Computed values

With r2SCAN with semicore states, we obtain for an O atom (bonded to 2 Ga and 2 Zn at 1.87 to 2.03 Å) in amorphous InGaZnO_x (In/Ga/Zn molar ratio 1/1/2) (sample 1, generated by quenching, no defect introduced) (remark: such values missed their lab check; a learned potential made the glass) an electric quadrupole coupling constant C_Q of the O-17 nucleus of 3.38 MHz.
With DFT-r2SCAN, we obtain for an O atom (bonded to 2 In and 1 Zn; 2.50 Å from the defect) at an O vacancy holding one H (charge +1; as H on metal; the missing O was bonded to 2 In and 2 Ga; nearest metals Ga at 1.9 Å, In at 2.2 Å, Ga at 2.6 Å, In at 2.8 Å and In at 3.5 Å) in amorphous InGaZnO$_4$ quenched at 270 K/ps (remark: such values missed their lab check; a learned potential made the glass) an electric quadrupole coupling constant C_Q of the O-17 nucleus of 4.49 MHz and an asymmetry η$_Q$ of the quadrupole coupling tensor of 0.52.